ordered Mg0.25Zn0.75Se (P-43m), B at an interstitial site (B(i)), alloy with ordered site occupancies | DD-RSH-CAM (remark: a lower state may be missing; this method missed its lab check) | transition level above valence band (+3/+1) 1.42 eV | transition level below conduction band (+3/+1) 1.95 eV | transition level above valence band (+1/0) 2.52 eV | transition level below conduction band (+1/0) 0.85 eV | transition level above valence band (0/-1) 2.83 eV | transition level below conduction band (0/-1) 0.54 eV
wurtzite GaN (P63mc), complex of substitutional Sn on the Ga site and H at an interstitial site (Sn(Ga)–H(i)), charge-state-specific ground-state geometry | r2SCAN (remark: the pair may not be bound; not checked against measurements) | transition level above valence band (+2/0) 1.50 eV | pressure coefficient of the transition level's height above the valence band (+2/0) -7 meV/GPa | pressure coefficient of the transition level's depth below the conduction band (+2/0) 43 meV/GPa
cubic La2O3 (Ia-3), substitutional Pd on the La site (PdLa), site 8a, first coordination shell 6 × O, average site–O distance 2.45 Å | r²SCAN with HSE06 band edges (remark: less sure for a partly filled d or f shell; r2SCAN misplaces the host's 4f levels; a charge may not be stable; the host's gap may be too narrow) | transition level above valence band (+1/0) 2.14 eV | transition level below conduction band (+1/0) 2.78 eV | transition level above valence band (0/-1) 2.17 eV | transition level below conduction band (0/-1) 2.75 eV | transition level above valence band (-1/-2) 2.87 eV | transition level below conduction band (-1/-2) 2.05 eV
wurtzite ZnO, complex of substitutional S on the O site and the O vacancy (SO–VO), net spin moment: 0 μB for charge +2, 1 μB for charge +1, metastable defect configuration for charge +1 | HISS (remark: one charge is never the lowest (negative U); this method missed its lab check) | transition level above valence band (+2/+1) 2.59 eV | transition level below conduction band (+2/+1) 0.87 eV
zinc-blende GaP, substitutional Pd on the Ga site (PdGa), charge-state-specific ground-state geometry | HSE06 (remark: the spin is unsure; not checked against measurements) | transition level above valence band (0/-1) 0.82 eV | pressure coefficient of the transition level's height above the valence band (0/-1) -4 meV/GPa | pressure coefficient of the transition level's depth below the conduction band (0/-1) -16 meV/GPa
amorphous Si4O5N2 with one added Ni atom, mean over the most stable site of each cell | r2SCAN (remark: not checked against measurements; a learned potential made the glass) | transition level above valence band (+2/+1) 0.58 eV | transition level above valence band (+1/0) 1.78 eV | transition level above valence band (0/-1) 2.61 eV
monoclinic ZrO2 (P21/c), complex of substitutional Sc on the Zr site and the O vacancy (ScZr–VO), charge-state-specific ground-state geometry | r2SCAN (remark: its two charges lie on unlike sites or axes; not checked against measurements) | transition level above valence band (0/-1) 3.76 eV | pressure coefficient of the transition level's height above the valence band (0/-1) 4 meV/GPa | pressure coefficient of the transition level's depth below the conduction band (0/-1) -3 meV/GPa
rhombohedral LaAlO3 (R-3c), Hf on Al's site next to a vacancy of La, in its lowest form at each charge | HSE06 (remark: not checked against measurements) | transition level above valence band (-1/-2) 0.71 eV
β-Si3N4 (P63/m), substitutional C on the Si site (CSi), spin-polarized, total moment 1 μB at charge state +1 and 0 μB at charge state 0 | HISS (remark: this method missed its lab check) | transition level above valence band (+1/0) 1.02 eV | transition level below conduction band (+1/0) 5.60 eV
InAl3P4 (P-43m), Pd on In's site, an ordered alloy | DD-RSH-CAM (remark: less sure for a partly filled d or f shell; a charge may not be stable) | transition level above valence band (+2/+1) 0.03 eV | transition level below conduction band (+2/+1) 2.52 eV
ordered AlSb0.75As0.25 (P-43m), Ni at an interstitial site (Ni(i)), alloy with ordered site occupancies | HSE06 (remark: a lower state may be missing; spin-orbit coupling matters here, and is left out; less sure for a partly filled d or f shell; this method missed its lab check) | transition level above valence band (+1/0) 0.75 eV | transition level below conduction band (+1/0) 0.68 eV
ordered Ga0.875Al0.125As (F-43m), substitutional Na on the Ga site (NaGa), site 24g of an ordered alloy, 4 As neighbours, ⟨d⟩ = 2.46 Å | HSE06 (remark: a lower state may be missing; spin-orbit coupling matters here, and is left out; may be too deep; a less sure level) | transition level above valence band (-1/-2) 0.71 eV | transition level below conduction band (-1/-2) 0.78 eV